Computed values

Formula, Space group, Theory, Bulk modulus B [GPa]
Sc3Sb2S, Immm, PBEsol, 80
Ta3WN4, P-6m2, PET-MAD-S 1.6 (machine-learned potential), 275
BaNi2Si2 (barium nickel silicide), C2/m, PBEsol, 69
WGe5C6, C222, PET-OMat-S (machine-learned potential), 160
HgBe3S3Se, P3m1, PBEsol, 78
AlGaAsN, P3m1, PET-OMAD-S (machine-learned potential), 93
intermetallic HfAg2, P4/nmm, HSE06, 98
Hg4ZnS4Te, I-4, MACE-MPA-0 (machine-learned potential), 42
Cu3SbS4, P-43m, PBEsol, 82
LaPdSb (lanthanum palladium antimonide), F-43m, HSE06, 83
intermetallic HfNi4Pt, F-43m, PBEsol, 233
bismuth arsenate, I41/a, PET-OMAD-S (machine-learned potential), 132
Ca2PtPd, Fm-3m, PET-OMAD-S (machine-learned potential), 68
SnHf2SiO8, C2/m, PET-OMat-S (machine-learned potential), 204
intermetallic AgCu6In, P-6m2, HSE06, 110
SnSiO4, Cmmm, PBEsol, 243
intermetallic LiPtIn2, Fm-3m, PET-OMAD-S (machine-learned potential), 94
YInS2, R3m, PBEsol, 46
intermetallic ZnYPd2, P4/mmm, PET-OMat-S (machine-learned potential), 101
Cu4Ni2Sn3Sb3 (copper nickel tin antimonide), R32, PBEsol, 105
intermetallic TiMnRu2, P4/mmm, MACE-MPA-0 (machine-learned potential), 236
intermetallic Pd2AgZn, P4/mmm, HSE06, 130
intermetallic AgMgSn, I4mm, PET-MAD-S 1.6 (machine-learned potential), 57
Rb2YScSe4 (rubidium yttrium scandium selenide), P2/m, PET-OMAD-S (machine-learned potential), 40